Zn2HfO4 [P4322]; HSE06 hybrid DFT; theoretical smallest valence-to-conduction band separation at the same k-point 4.64 eV
FeSiB [Pnnm, orthorhombic]; r2SCAN meta-GGA; shear modulus μ 101 GPa; Young's modulus (Y) 248 GPa
Co3Pt [Pm-3m], double counting: fixed, bands: pbesol, kelvin: 600; PBEsol+DMFT at 600 K with a fixed double counting, paramagnetic; band gap of the paramagnetic state from DMFT 0.0 eV; correlation-induced mass enhancement calculated with DMFT 2.53; Sommerfeld coefficient γ per formula unit from DMFT 71.0 mJ/(mol K²); largest PM-state long-lived site magnetic moment along one axis calculated with DMFT 1.02 Bohr magnetons; largest equal-time local moment along one axis in DMFT 1.71 Bohr magnetons
ilmenite-type MgSnO₃ (0001) [R3̄, rhombohedral]; r2SCAN meta-GGA; VBM depth below vacuum 6.21 eV
TiPdAu2 [Pmmn]; r2SCAN meta-GGA; incompressibility 173 GPa
tetragonal YPO₄, gap: HSE06, wavelength: 589, thickness: 500; an independent-particle absorption spectrum (r2SCAN, shifted to HSE06's gap); theoretical blueshift of the optical absorption onset from the electronic band gap 0.21 eV; refractive index n (λ = 589 nm) 1.74; 589 nm birefringence 0.076 [measured: refractive index 1.72, size of the birefringence 0.096 (xenotime)]
α-quartz SiO2 [P3221]; HSE06 hybrid DFT; theoretical band gap Eg 7.78 eV [measured: band gap 9.0 eV (quartz, approximate)]
LiCo₅S₈ [F4̄3m, cubic], anion: S; r2SCAN meta-GGA; ΔE_hydrolysis (to H₂S) -0.09 eV per H₂O
Bi₂OSe₂ [P4/nmm, tetragonal]; r2SCAN+rVV10; mean atomic volume 23.9 A^3/atom
Ag₂F₅ [P1̄, triclinic]; r2SCAN meta-GGA; formation energy -1.26 eV/atom
V₃Si₂O₈ (130) [Cmce, orthorhombic]; r2SCAN meta-GGA (remark: may be polar); surface energy 1.66 J m-2
WAl4 [Cm]; r2SCAN meta-GGA; mean atomic volume 15.8 A^3/atom
Bi₂O₂(SO₃) [P1, triclinic]; HSE06 hybrid DFT; theoretical smallest valence-to-conduction band separation at the same k-point 3.82 eV
chalcopyrite ZnSnAs₂; r2SCAN meta-GGA; shear modulus μ 36 GPa; Young's modulus (Y) 90 GPa [measured: Young's modulus 97.7 GPa]
β-MnB; r2SCAN+rVV10; net magnetization 1.04 μB/atom [measured: saturation moment per atom 0.915 μB (FeB type)]
K3Mg2H7 [I4/mmm]; r2SCAN meta-GGA; formation energy -0.35 eV/atom
Ag₂Au₃ [P4/m, tetragonal]; r2SCAN meta-GGA; mean atomic volume 17.4 A^3/atom
Cd₃TeSe₂ [Cc, monoclinic]; r2SCAN+rVV10; mean atomic volume 30.3 A^3/atom
ZrCl4 [P2/c], (010) surface; r2SCAN+rVV10; surface energy 0.10 J m-2
Cs₂SiH₆ [Fm3̄m, cubic]; HSE06 hybrid DFT; theoretical smallest valence-to-conduction band separation at the same k-point 3.79 eV
LiTl₂GaF₆ [Fm3̄m, cubic]; r2SCAN meta-GGA; shear modulus μ 13 GPa; Young's modulus (Y) 37 GPa
Sr₂CdAs₂ [Cmc2₁, orthorhombic]; G0W0 with spin-orbit coupling; theoretical band gap Eg 1.37 eV
BiCoO₃ [Pnma, orthorhombic], j: 0.3, double counting: following, bands: pbesol, kelvin: 600; PBEsol+DMFT at 600 K with J = 0.3 eV; smaller of the magnetic-ion shares of the valence and conduction band edge states in DMFT, taken as 0 when no gap exists or a wide band sets it 0.00 %
BaGdSb [I4/mmm, tetragonal]; r2SCAN meta-GGA; formation energy -1.05 eV/atom
BiInTe [P3m1, trigonal]; HSE06 hybrid DFT; theoretical band gap Eg 0.00 eV
24R-SiC; the RPA on formation and cohesion (on r2SCAN's orbitals); RPA cohesive energy 6.13 eV/atom; formation energy E_f at the RPA level -0.35 eV/atom [measured: SiC (cubic, beta, F-43m): formation enthalpy -65.3 kJ/mol (298.15 K); SiC (phase not stated): cohesive energy 6.15 eV per atom]
NiVO₄ [C2/c, monoclinic], double counting: following, bands: r2scan, kelvin: 600; r2SCAN+DMFT at 600 K, paramagnetic; largest PM-state long-lived site magnetic moment along one axis calculated with DMFT 0.90 Bohr magnetons
In2GeTe4 [I-4]; HSEsol; mean atomic volume 35.5 A^3/atom
Mg3Ru2 [P4132], (211) surface; r2SCAN meta-GGA; vacuum work function 3.76 eV
Zr₃GeO₈ [I4̄2m, tetragonal]; r2SCAN meta-GGA; incompressibility 218 GPa
SrNiF₄ (010) [Cmc2₁, orthorhombic]; r2SCAN+U; surface energy 0.45 J m-2
BaSi2-type BaGe₂; HSEsol; formation energy -0.58 eV/atom